{"formula": "Cu3AgCd2Ge2S4Se4", "sg": "C2, monoclinic", "xc": "HSE", "energy of mixing ΔE_mix (reference states: Cu2CdGeS2Se2 and Ag2CdGeS2Se2, both in space group Fmm2) [meV/atom]": 5.644}